Calculated properties

Mg2B2O5 in P-1 / r2SCAN meta-GGA / max. principal κL (300 K, BTE, r2SCAN): 13.31 W/m·K
Cu2MgO4 in I4_1/a, No. 88 / r2SCAN meta-GGA / formation energy: -1.28 eV atom⁻¹
MnTa2O6 in P42/mnm / r2SCAN+U / magnetic moment: 0.00 Bohr magnetons per atom
Mg2Cr3VO8 in R-3m, No. 166 / r2SCAN+U / atomic volume: 10.5 A^3/atom
Zn2WO4 in C2/c / perturbation theory (r2SCAN+U) / high-frequency dielectric constant used as input to AMSET: 6.3
Fe3ZnSn2 in P6/mmm, No. 191 / r2SCAN meta-GGA / shear modulus: 58 GPa / E-modulus: 148 GPa
Zr3V2Sn3 in P63/mcm / r2SCAN meta-GGA / bulk elastic modulus: 112 GPa
La4NiTe4 in P-43m, No. 215 / r2SCAN meta-GGA / formation energy: -1.55 eV atom⁻¹